Simulation summary

compound; space group; case; functional; remark; result
Y2SbTe; C2/m; -; HSE06; -; DOS near EF (about ±0.4 eV) 0.357 states/eV per atom
Ru3ZnSi2; P4/mmm; -; r²SCAN+SOC; -; DOS near EF (about ±0.4 eV) 0.528 states/eV per atom
LaPd2PtAuAg; Cm; -; r²SCAN+SOC; -; "DOS near EF (about ±0.4 eV) 0.502 states/eV per atom; mixing enthalpy with respect to Imm2 LaPd2Pt2Ag and Imm2 LaPd2Au2Ag 2.171 meV/atom"
Au5Ag; P2/m; -; WC; -; DOS near EF (about ±0.4 eV) 0.296 states/eV per atom
In3GaNAs3; Cm; -; PBEsol; -; "DOS near EF (about ±0.4 eV) 0.150 states/eV per atom; highest zone-center phonon frequency of the computed cell 487.6 cm⁻¹"
WSi2C3; P63mc; -; HSE12+SOC; -; DOS near EF (about ±0.4 eV) 0.190 states/eV per atom
TaV2Pd2; Fmmm; -; BEEF-vdW; -; "DOS near EF (about ±0.4 eV) 1.024 states/eV per atom; mixing enthalpy with respect to I4/mmm Ta3Pd2 and I4/mmm V3Pd2 63.09 meV/atom"
La4Pt2Zn3Ag3; Fmm2; -; rev-vdW-DF2; -; DOS near EF (about ±0.4 eV) 0.719 states/eV per atom
La4Pb3SiO4; I4mm; -; GAM; doubtful; DOS near EF (about ±0.4 eV) 0.376 states/eV per atom
NiCoS2; P-4m2; -; rev-vdW-DF2; -; "DOS near EF (about ±0.4 eV) 1.032 states/eV per atom; largest single-site spin moment (m_max) 1.090 μB"
TiMo2Zr6N3; C2/m; -; HSE06; -; "DOS near EF (about ±0.4 eV) 0.512 states/eV per atom; highest zone-center phonon frequency of the computed cell 737.4 cm⁻¹; mixing enthalpy with respect to Immm MoZr2N and Immm TiZr2N -19.22 meV/atom"
CaGe2P2; C2/m; -; HSE06; -; DOS near EF (about ±0.4 eV) 0.064 states/eV per atom
Zr2TaRu6Zn3; Cmmm; -; mBEEF; -; DOS near EF (about ±0.4 eV) 0.750 states/eV per atom
NbReMo2Se8; Pmm2; -1.5% equibiaxial strain in (010); r²SCAN; -; DOS near EF (about ±0.4 eV) 0.420 states/eV per atom
Co2Al2PbSi; Imma; -; r²SCAN; -; "DOS near EF (about ±0.4 eV) 0.318 states/eV per atom; spin polarisation near the Fermi level 15.70 %; largest single-site spin moment (m_max) 0.703 μB"
Zr8AgAuIn2; C2/m; +1% equibiaxial strain in (001); optB86b-vdW; -; DOS near EF (about ±0.4 eV) 0.980 states/eV per atom
Sn3Ge2Pb7; Cm; -; r²SCAN; -; DOS near EF (about ±0.4 eV) 0.216 states/eV per atom
Hf2ZrN2; C2/m; -; HSE12+SOC; -; DOS near EF (about ±0.4 eV) 0.223 states/eV per atom
TaZrC2; P-6; -; HSE06; -; DOS near EF (about ±0.4 eV) 0.327 states/eV per atom
Zr3Nb2MoN6; P3m1; -; BLYP; -; DOS near EF (about ±0.4 eV) 0.413 states/eV per atom
MoPt3; P6_3/mmc; -; r²SCAN; -; DOS near EF (about ±0.4 eV) 0.734 states/eV per atom
PtNiSi; P4/nmm; -; r²SCAN; -; DOS near EF (about ±0.4 eV) 0.152 states/eV per atom
pyrite-type cobalt ditelluride; -; -; PBEsol; -; DOS near EF (about ±0.4 eV) 0.669 states/eV per atom
Ti2CuAg3; P-6m2; -; r²SCAN; -; "DOS near EF (about ±0.4 eV) 0.727 states/eV per atom; highest zone-center phonon frequency of the computed cell 221.7 cm⁻¹; mixing enthalpy with respect to P6/mmm TiCu2 and P6/mmm TiAg2 37.56 meV/atom"
Ba4Mg2CuAuSn4; Imm2; -; SOGGA11; -; DOS near EF (about ±0.4 eV) 0.658 states/eV per atom
BaLaZn4; P6/mmm; -; PBEsol; -; DOS near EF (about ±0.4 eV) 0.773 states/eV per atom
VCr2; Fd-3m; -; r²SCAN; -; "DOS near EF (about ±0.4 eV) 1.167 states/eV per atom; highest zone-center phonon frequency of the computed cell 464.9 cm⁻¹"
SnPbSi2Te6; P312; -; HSE06; -; DOS near EF (about ±0.4 eV) 0.227 states/eV per atom
K2N2Cl; C2/m; -; HSE06; -; DOS near EF (about ±0.4 eV) 0.337 states/eV per atom
ordered Ta0.5Nb1.5Au3; Amm2; -; PBEsol; -; "DOS near EF (about ±0.4 eV) 0.704 states/eV per atom; isotropic shear modulus μ (Hill approximation) 60.56 GPa; modulus of elasticity (Hill average) 164.6 GPa; highest zone-center phonon frequency of the computed cell 203.8 cm⁻¹; mixing enthalpy with respect to I4/mmm Nb2Au3 and I4/mmm Ta2Au3 -0.807 meV/atom; νH 0.359"
CaY2Pt2Au; I4mm; -; LDA; -; DOS near EF (about ±0.4 eV) 0.566 states/eV per atom
TaPTe; C2/m; -; TPSS; -; DOS near EF (about ±0.4 eV) 0.434 states/eV per atom